Computed values

r2SCAN+rVV10 on rescaled rev-vdW-DF2 geometries gives In_W in the outermost atomic layer of W(100) (remark: the same calculation in rev-vdW-DF2 missed its lab check on pure metals) a formation energy of substitutional In at the W site relative to InH3(g) − 3/2 H2(g) and W(s) of -3.49 eV and a ΔE_seg (this site minus the equivalent site at 4.6 Å depth) of -3.63 eV.